r2SCAN gives tetragonal La5Sc4Pt4 (space group I4/m, No. 87) a ρ × λ (worst axis) of 24.7 ×10⁻¹⁶ Ω m². r²SCAN+rVV10 predicts that monoclinic Na2BiCl6 (space group C2/m, No. 12) has a Vzz(Na) of 0.24 ×10²¹ V/m², a sodium electric field gradient (EFG) asymmetry parameter of 0.42, a magnitude of e²qQ/h at the Na site of 0.610 MHz, a position of the highest-frequency peak in the sodium NQR spectrum of 0.314 MHz, a Vzz(Bi) of 4.44 ×10²¹ V/m² and a bismuth electric field gradient (EFG) asymmetry parameter of 0.51. r2SCAN gives tetragonal La2AgZn4In3 (space group P-4m2, No. 115) an atomic volume of 22 A^3/atom. r2SCAN gives Ta5Mo4Pd (space group P4/mmm) a Ta 5d partial density of states at the Fermi level per eV per Ta atom of 0.55, a Mo 4d partial density of states at the Fermi level per eV per Mo atom of 0.55 and a Pd 4d partial density of states at the Fermi level per eV per Pd atom of 0.39.